Computed values

La₃Y₂ScTe₆ in P1̄ by r2SCAN meta-GGA -> D(E) averaged from about 0.4 eV below to about 0.4 eV above EF 0.666 states/eV per atom
Ta7NbC8 in R-3m by r2SCAN-L -> D(E) averaged from about 0.4 eV below to about 0.4 eV above EF 0.321 states/eV per atom
Rh₃S₈ in R3̄, substitutional Br impurity at the S site (4-fold site), sublattice concentration 1/24 by HSE06 hybrid DFT -> D(E) averaged from about 0.4 eV below to about 0.4 eV above EF 0.197 states/eV per atom
BaAu₂In in R3̄m, substitutional Sr impurity at the Ba site, sublattice concentration 1/8 by HSE06 hybrid DFT -> D(E) averaged from about 0.4 eV below to about 0.4 eV above EF 0.458 states/eV per atom